r2SCAN+rVV10 run on C in No. 166, substitutional silicon dopant (site 1 of 2), 1/64 substitution finished: cell parameter a = 2.467 Å, c = 20.72 Å, average distance from the impurity site to the 3 nearest atoms = 1.735 Å, volume change per atom = 2.025 %
r2SCAN+D3(BJ) run on W3ReSSe7 in P1, V substituting for W (next to 2 S and 4 Se), 1 in 6 finished: cell parameter a = 3.296 Å, unit-cell parameter b = 5.677 Å, c = 13.09 Å, average distance from the impurity site to the 6 nearest atoms = 2.447 Å, volume change per atom = -1.967 %
PBEsol run on Ag8Al in No. 139, (001) facet, 4.1 Å thick layer finished: work function φ = 4.5 eV
r²SCAN run on Sc6RuP2 in No. 189, (10-10) facet, 12.4 Å thick layer finished: surface energy γ = 0.9 J/m2